DFT results

Compound  System  Theory  Remark  ΔEB(N 1s), initial-state part (vs. N bound to 2 C and Sn in gas-phase Sn(NMe2)4, adsorbate-free surface WF added) [eV]
bare cubic TaN(100), distorted  N atom (in C6H18N3Sn; bonded to 2 C and Sn) of reacted Sn(NMe2)4 (split into C6H18N3Sn (on Ta) and C2H6N (on Ta)), coverage 0.65 per nm²  r2SCAN ΔSCF on r2SCAN+rVV10 geometries  not checked against measurements; the thin slab distorts; the surface is metastable, as it has a lower form; the slab is probably too thin, so it may be 0.4 eV off; other products may be lower  0.26